Simulation summary

Calculations on rhombohedral C3Ta4 (space group R3m) with PET-OMAD-S (machine-learned potential) yield an energy of formation of -0.64 eV per atom.